Simulation summary

formula; symmetry; method; result; expt.
FeIr₂Zn; P-6m2, no. 187; r2SCAN; "ρ_calc 15.42 g cm⁻³; E_coh 5.26 eV per atom; DOS at E_F 0.453 per eV per atom"; -
TaReO6; P1; r2SCAN; "ρ_calc 7.09 g cm⁻³; E_coh 6.33 eV per atom"; -
NiSiTe; P2₁3, no. 198; r²SCAN+rVV10; "ρ_calc 6.83 g cm⁻³; decomposition energy (negative if stable) 213 meV atom⁻¹; E_coh 4.19 eV per atom; DOS at E_F 0.20 per eV per atom"; -
Mn₂CoAs₃; P6₃/mmc, no. 194; r2SCAN; "ρ_calc 6.70 g cm⁻³; decomposition energy (negative if stable) 6 meV atom⁻¹; E_coh 3.67 eV per atom; DOS at E_F 0.31 per eV per atom"; -
BaSr₃In₂O₆Cl₂; P2₁, no. 4; r²SCAN+rVV10; "ρ_calc 5.37 g cm⁻³; decomposition energy (negative if stable) 24 meV atom⁻¹; E_coh 5.02 eV per atom"; -
La2MgSnO6; P21/c; r2SCAN; "ρ_calc 6.59 g cm⁻³; decomposition energy (negative if stable) 21 meV atom⁻¹; E_coh 6.04 eV per atom"; -
SrCaSiO₄; P2₁/c, no. 14; r2SCAN; "ρ_calc 3.92 g cm⁻³; decomposition energy (negative if stable) 22 meV atom⁻¹; E_coh 6.12 eV per atom"; SrCaSiO4 (α'L, Pna21): density 3.946 g/cm³ (X-ray density)
2H-VTe₂; -; r²SCAN+rVV10; "ρ_calc 6.47 g cm⁻³; decomposition energy (negative if stable) 136 meV atom⁻¹; E_coh 3.72 eV per atom"; -